Compound & Space group & System & Functional & Result \\
\hline
SrIr2O6 & P-31m & +1.5% uniaxial strain along [0001] & MACE-MPA-0 (machine-learned potential) & strain energy Es 0.614 meV per atom; σ (uniaxial, tension positive) 0.889 GPa \\
CdHg3S4 & R3m & uniaxially strained by +2.4% along [11-20], zero transverse strain & PBEsol & strain energy Es 3.721 meV per atom; σ (uniaxial, tension positive) 2.080 GPa \\
HfZrO4 & I41/a & +0.5% (001) biaxial strain & PBEsol & strain energy Es 0.854 meV per atom; mean in-plane stress σ∥ (positive = tensile) 2.910 GPa \\
Ga3Al2N4P & R3m & -1.2% uniaxial strain along [0001] & PET-OMAD-S (machine-learned potential) & strain energy Es 1.562 meV per atom; σ (uniaxial, tension positive) -3.389 GPa \\
TiNbZn4 & F-43m & -1.5% (001) biaxial strain & PET-MAD-S 1.6 (machine-learned potential) & strain energy Es 5.775 meV per atom; mean in-plane stress σ∥ (positive = tensile) -4.284 GPa \\
Ba2GaNbO6 & P4/mmm & -1.6% uniaxial strain along [100] & MACE-MPA-0 (machine-learned potential) & strain energy Es 2.405 meV per atom; σ (uniaxial, tension positive) -3.538 GPa \\
D024 TiPt3 & - & -1% (0001) biaxial strain & MEAM (force field) & strain energy Es 3.934 meV per atom; mean in-plane stress σ∥ (positive = tensile) -4.185 GPa \\
Ni3Pt4Cu & P4/mmm & +1% uniaxial strain along [001] & LDA & strain energy Es 0.558 meV per atom; σ (uniaxial, tension positive) 1.561 GPa \\